Q: What does r2SCAN give for Ga₄Cu₂Mg [C2/m]?
A: The electron occupation of the 3d subshell per copper atom is 9.7, the barycentre of the filled part of the Cu 3d band referenced to the Fermi energy is -3.56 eV, the electron occupation of the 4s subshell per gallium atom is 1.2, the barycentre of the filled part of the Ga 4s band referenced to the Fermi energy is -6.70 eV, the electron occupation of the 4p subshell per gallium atom is 2.5 and the barycentre of the filled part of the Ga 4p band referenced to the Fermi energy is -4.02 eV.

Q: What does r²SCAN+rVV10 give for Rb2YCl5 [Pnma]?
A: The electron occupation of the 4p subshell per rubidium atom is 6.0, the band center ε_4p − E_VBM of occupied Rb states is -8.21 eV, the electron occupation of the 4d subshell per yttrium atom is 1.6, the electron occupation of the 3p subshell per chlorine atom is 5.6 and the band center ε_3p − E_VBM of occupied Cl states is -1.11 eV.

Task: estimate the r2SCAN result for Y2InAlC [P4/mmm].
Answer: electron occupation of the 3p subshell per aluminum atom 1.8, electron occupation of the 2p subshell per carbon atom 3.6 and barycentre of the filled part of the C 2p band referenced to the Fermi energy -3.26 eV

Q: What does r2SCAN give for NdPrLa₂O₄Se₃ [Amm2]?
A: The electron occupation of the 5d subshell per lanthanum atom is 1.3, the band center ε_5d − E_VBM of occupied La states is -3.11 eV, the electron occupation of the 4f subshell per lanthanum atom is 0.2, the band center ε_4f − E_VBM of occupied La states is -2.28 eV, the electron occupation of the 5d subshell per praseodymium atom is 1.3 and the band center ε_5d − E_VBM of occupied Pr states is -3.15 eV.

Task: estimate the r²SCAN+U result for NiTlLiF₆ [P4₂nm].
Answer: electron occupation of the 6s subshell per thallium atom 0.6, band center ε_6s − E_VBM of occupied Tl states -5.56 eV, electron occupation of the 6p subshell per thallium atom 0.5, band center ε_6p − E_VBM of occupied Tl states -3.49 eV, electron occupation of the 3d subshell per nickel atom 8.1 and band center ε_3d − E_VBM of occupied Ni states -1.35 eV

Task: estimate the r2SCAN result for Ca2Au3Ga4Sb [P-4m2].
Answer: electron occupation of the 5s subshell per antimony atom 1.6, barycentre of the filled part of the Sb 5s band referenced to the Fermi energy -9.74 eV, electron occupation of the 5p subshell per antimony atom 3.4 and barycentre of the filled part of the Sb 5p band referenced to the Fermi energy -4.26 eV

Task: estimate the r2SCAN result for Al₈NbHf₃ [R3m].
Answer: electron occupation of the 5d subshell per hafnium atom 3.2, barycentre of the filled part of the Hf 5d band referenced to the Fermi energy -2.23 eV, electron occupation of the 4d subshell per niobium atom 4.4, barycentre of the filled part of the Nb 4d band referenced to the Fermi energy -2.07 eV, electron occupation of the 3p subshell per aluminum atom 2.3 and barycentre of the filled part of the Al 3p band referenced to the Fermi energy -4.33 eV

Q: What does r2SCAN give for GaTi₂Hf [Cmcm]?
A: The electron occupation of the 4p subshell per gallium atom is 2.7 and the barycentre of the filled part of the Ga 4p band referenced to the Fermi energy is -2.02 eV.